DFT results

r2SCAN+rVV10 gives monoclinic Y₂Mn₃P₄ (yttrium manganese phosphide) (C2/m, no. 12) an E_form of -1.11 eV/atom.

r2SCAN+rVV10 gives CrVSbTe3 (Pnma) an E_form of -0.34 eV/atom.